Formula & System & Method & Remark & Activation barrier from the adsorbed reactant [eV] & Reverse activation barrier from the separately adsorbed products [eV] & Energy of the transition state relative to the gas-phase reactant [eV] & Energy of the transition state less that on the clean surface, both relative to the gas [eV] \\
\hline
CH$_3$CH$_2$I* → CH$_2$CH$_2$I* + H* on Ir(111) already carrying 4.8 × 10¹⁴ I adatoms/cm² & 1.03 nm² cell & rev-vdW-DF2 & this method missed its lab check on clean surfaces' barriers; the layer rearranges into a higher form than its reference, and a lower one may exist & 0.95 & 0.92 & 0.36 & 1.32 \\